{"compound": "AuMg3Zn2", "space_group": "Amm2", "method": "DFT-PBEsol", "density of electronic states g(E) within roughly 0.4 eV on either side of the Fermi level [states/eV per atom]": 0.249}
{"compound": "Ba4PtP", "space_group": "P2/m", "method": "DFT-PBEsol", "density of electronic states g(E) within roughly 0.4 eV on either side of the Fermi level [states/eV per atom]": 0.734}
{"compound": "β-NiAl", "method": "DFT-r2SCAN", "density of electronic states g(E) within roughly 0.4 eV on either side of the Fermi level [states/eV per atom]": 0.429}
{"compound": "LaSnO", "space_group": "P4/nmm", "method": "HISS", "remark": "doubtful", "density of electronic states g(E) within roughly 0.4 eV on either side of the Fermi level [states/eV per atom]": 0.237}
{"compound": "Ti3Co2IrAl6", "space_group": "Cmmm", "method": "rev-vdW-DF2", "density of electronic states g(E) within roughly 0.4 eV on either side of the Fermi level [states/eV per atom]": 0.715}
{"compound": "TaNbTiSnS8", "space_group": "P-1", "method": "rev-vdW-DF2", "density of electronic states g(E) within roughly 0.4 eV on either side of the Fermi level [states/eV per atom]": 0.411}
{"compound": "MgY2ScN", "space_group": "P4/mmm", "method": "DFT-r2SCAN", "density of electronic states g(E) within roughly 0.4 eV on either side of the Fermi level [states/eV per atom]": 0.608}
{"compound": "LaNb2Ir2", "space_group": "Fmmm", "method": "OFR2", "density of electronic states g(E) within roughly 0.4 eV on either side of the Fermi level [states/eV per atom]": 0.658}